[r2SCAN meta-GGA] Sr2YPaN4 (space group P2/m, monoclinic): energy separation ΔE to the next valence band = 0.29 eV
[r2SCAN meta-GGA] Na2CePaS4 (space group P2/m, monoclinic): cerium 5d occupation number per atom = 1.8, cerium 4f occupation number per atom = 1.2, cerium 4f band centre (filled states only, Fermi level at zero) = -0.89 eV, protactinium 6d occupation number per atom = 2.3, protactinium 5f occupation number per atom = 1.9, protactinium 5f band centre (filled states only, Fermi level at zero) = -1.06 eV
[r2SCAN meta-GGA] MgRh2Ir (space group Cmmm): PDOS(E_F) of rhodium 4d orbitals per eV per atom of Rh = 0.88, PDOS(E_F) of iridium 5d orbitals per eV per atom of Ir = 0.99
[r2SCAN meta-GGA] Sc2Rh5CuB2 (space group P4/mbm, tetragonal): optical absorption per unit volume of a small spherical particle in water between 400 and 700 nm = 14 μm²/μm³, optical absorption per unit volume of a small spherical particle in water between 700 and 1350 nm = 4.6 μm²/μm³